First-principles data

ordered Sc0.75Al0.25N(11-20) surface [R-3m], film thickness 7.8 Å; PBE; E_vac − E_VBM: 3.4 eV